Computed values

* β-Si3N4(0001) termination carrying 6.0 NH2 + 6.0 NH per nm², Sb atom (in C4H12N2Sb; bonded to 2 N, and to N of the surface) of the adsorbed product of the step N-H* + Sb(NMe2)3 → N-Sb(NMe2)2* + HNMe2, areal coverage of 0.67 per square nanometer: PBEsol ΔSCF on r²SCAN+rVV10 geometries (remark: its lab check passed, but had no case like this; its calibration, in a metal, may not carry over; the product may have lower forms; less sure, as electrons probably drifted into a level that the hole pulls down) Sb 3d5/2 core ionization energy (relative to the vacuum level of the surface with no adsorbate, calibrated using one experimental peak) 533.50 eV
* hydroxylated α-cristobalite SiO2(101) (single silanols, 4.9 OH/nm²), Sb atom (in C6H18ClInSbSi2; bonded to 2 Si and In) of the adsorbed product of the step O-InCl2* + Sb(SiMe3)3 → O-InCl(Sb(SiMe3)2)* + SiMe3Cl (earlier: InCl3 monomer binds at O-H and loses Cl as HCl), areal coverage of 0.61 per square nanometer: HSE06 ΔSCF on r²SCAN+rVV10 geometries (remark: its lab check passed, but had no case like this; its calibration, in a metal, may not carry over; the product may have lower forms; less sure, as electrons probably drifted into a level that the hole pulls down) Sb 3d5/2 core ionization energy (relative to the vacuum level of the surface with no adsorbate, calibrated using one experimental peak) 533.62 eV